r²SCAN predicts that GaBPSb (P3m1, no. 156) (biaxially strained by +4.5% in the (0001) plane) has an energy relative to the unstrained cell of 52.04 meV/atom and a mean in-plane stress, positive in tension of 8.816 GPa.
CHGNet 0.3.0 (machine-learned potential) predicts that wurtzite ZnS (P63mc, no. 186) (biaxially strained by -1% in the (0001) plane) has an energy relative to the unstrained cell of 1.534 meV/atom and a mean in-plane stress, positive in tension of -1.179 GPa.
r²SCAN gives cubic AlP (+2% axial strain along [111] at fixed cross-section) an energy relative to the unstrained cell of 4.501 meV/atom and a uniaxial stress, positive in tension of 3.510 GPa.
PET-OMat-S (machine-learned potential) predicts that B32 LiAl (+3% axial strain along [111] at fixed cross-section) has an energy relative to the unstrained cell of 4.972 meV/atom and a uniaxial stress, positive in tension of 3.148 GPa.
PET-OMat-S+D3(BJ) (machine-learned potential) predicts that CdCl2 (R-3m, no. 166) (biaxially strained by +2.4% in the (0001) plane) has an energy relative to the unstrained cell of 5.553 meV/atom and a mean in-plane stress, positive in tension of 1.414 GPa.
PW91 gives delta-Al3Ni2 (uniaxially strained by +3% along [0001]) (remark: doubtful) an energy relative to the unstrained cell of 9.729 meV/atom.
GGA-PBEsol predicts that BaCu2Se2 (I4/mmm) (-1% biaxial strain in the (001) plane) has an energy relative to the unstrained cell of 1.478 meV/atom and a mean in-plane stress, positive in tension of -1.109 GPa.
r²SCAN+D3(BJ) gives rock-salt NaF (Fm-3m, no. 225) (uniaxially strained by -1% along [111]) an energy relative to the unstrained cell of 0.501 meV/atom and a uniaxial stress, positive in tension of -0.755 GPa.
MACE-MPA-0+D3(BJ) (machine-learned potential) gives rock-salt CaS (Fm-3m) (-2% uniaxial strain along [001]) an energy relative to the unstrained cell of 4.098 meV/atom and a uniaxial stress, positive in tension of -3.032 GPa.
PBE+D3 predicts that wurtzite AlN (P63mc, no. 186) (uniaxially strained by +0.75% along [11-20]) has an energy relative to the unstrained cell of 0.594 meV/atom and a uniaxial stress, positive in tension of 2.414 GPa.
revPBE+D3(BJ) predicts that hcp Li (P63/mmc) (+1.5% uniaxial strain along [0001]) (remark: doubtful: the k-mesh, or the interpolation on it, may be too coarse) has an energy relative to the unstrained cell of 0.200 meV/atom and a uniaxial stress, positive in tension of 0.705 GPa.
PET-OMat-S (machine-learned potential) predicts that InBPSb (R3m) (+3% biaxial strain in the (0001) plane, other dimensions held) has an energy relative to the unstrained cell of 18.67 meV/atom and a mean in-plane stress, positive in tension of 4.150 GPa.
GFN1-xTB (tight binding) gives beta-Sn (I41/amd) (-1% biaxial strain in the (001) plane) an energy relative to the unstrained cell of 3.744 meV/atom and a mean in-plane stress, positive in tension of -2.782 GPa.
PET-MAD-S 1.6 (machine-learned potential) predicts that TiCd (P4/nmm, no. 129) (biaxially strained by +3% in the (001) plane) has an energy relative to the unstrained cell of 8.599 meV/atom and a mean in-plane stress, positive in tension of 2.290 GPa.
r²SCAN gives γ-TiAl (P4/mmm, no. 123) (biaxially strained by -3% in the (001) plane) (remark: doubtful) an energy relative to the unstrained cell of 16.97 meV/atom.
GGA-PBE predicts that B2NP (P-4m2, no. 115) (uniaxially strained by +3% along [001]) has an energy relative to the unstrained cell of 10.97 meV/atom and a uniaxial stress, positive in tension of 13.46 GPa.
PET-OMAD-S (machine-learned potential) gives WC-type MoP (uniaxially strained by -0.75% along [1-100]) an energy relative to the unstrained cell of 0.514 meV/atom and a uniaxial stress, positive in tension of -1.590 GPa.
PET-OMAD-S+D3(BJ) (machine-learned potential) gives CdZnS2 (P-4m2, no. 115) ((001) plane strained biaxially by +2.4%, remaining dimensions unchanged) an energy relative to the unstrained cell of 10.96 meV/atom and a mean in-plane stress, positive in tension of 3.283 GPa.
PET-OMat-S (machine-learned potential) gives CsCl-type LiAg ((110) plane strained biaxially by +2%, remaining dimensions unchanged) an energy relative to the unstrained cell of 3.529 meV/atom and a mean in-plane stress, positive in tension of 1.677 GPa.
non-SCC DFTB (tight binding) predicts that low quartz (SiO2) (biaxially strained by -1% in the (0001) plane) has an energy relative to the unstrained cell of 0.583 meV/atom and a mean in-plane stress, positive in tension of -0.784 GPa.
GGA-PBE gives cubic BAs (biaxially strained by +0.75% in the (001) plane) an energy relative to the unstrained cell of 1.427 meV/atom and a mean in-plane stress, positive in tension of 2.155 GPa.
PET-OMAD-S (machine-learned potential) gives cubic CdS (F-43m, no. 216) ((001) plane strained biaxially by +4.5%, remaining dimensions unchanged) an energy relative to the unstrained cell of 35.96 meV/atom and a mean in-plane stress, positive in tension of 4.721 GPa.
PET-OMat-S (machine-learned potential) gives Cu2O (Pn-3m, no. 224) (biaxially strained by +1.5% in the (001) plane) an energy relative to the unstrained cell of -0.419 meV/atom and a mean in-plane stress, positive in tension of -0.229 GPa.
Stillinger-Weber (force field) gives zinc-blende ZnSe (F-43m) (+2.25% biaxial strain in the (001) plane, other dimensions held) an energy relative to the unstrained cell of 10.27 meV/atom and a mean in-plane stress, positive in tension of 3.180 GPa.
DFT-LDA gives fluorite-type SrCl2 (Fm-3m) (+3% biaxial strain in the (001) plane) an energy relative to the unstrained cell of 12.84 meV/atom and a mean in-plane stress, positive in tension of 2.489 GPa.
Tersoff (force field) predicts that GeSi3 (P3m1, no. 156) ((0001) plane strained biaxially by +1.6%, remaining dimensions unchanged) has an energy relative to the unstrained cell of 7.338 meV/atom and a mean in-plane stress, positive in tension of 3.441 GPa.
SCAN gives GaBAs2 (P-4m2, no. 115) (uniaxially strained by -1.2% along [110]) an energy relative to the unstrained cell of 1.054 meV/atom and a uniaxial stress, positive in tension of -1.577 GPa.
PET-OMat-S (machine-learned potential) gives AlBP2 (P3m1, no. 156) ((11-20) plane strained biaxially by +1%, remaining dimensions unchanged) an energy relative to the unstrained cell of 2.851 meV/atom and a mean in-plane stress, positive in tension of 2.788 GPa.
DFT-LDA predicts that TiSi2C3 (P3m1, no. 156) (biaxially strained by -0.75% in the (0001) plane) has an energy relative to the unstrained cell of 1.889 meV/atom and a mean in-plane stress, positive in tension of -3.773 GPa.
PW91 gives SnSi3 (P-4m2, no. 115) (uniaxially strained by -1.6% along [100]) an energy relative to the unstrained cell of 2.403 meV/atom and a uniaxial stress, positive in tension of -2.030 GPa.
r²SCAN gives SiGe (Pmma, no. 51) (biaxially strained by -1.5% in the (001) plane) an energy relative to the unstrained cell of 5.236 meV/atom and a mean in-plane stress, positive in tension of -2.577 GPa.
SevenNet-0+D3(BJ) (machine-learned potential) predicts that GaAl3N4 (I-42m, no. 121) (biaxially strained by -3% in the (100) plane) has an energy relative to the unstrained cell of 15.14 meV/atom and a mean in-plane stress, positive in tension of -7.877 GPa.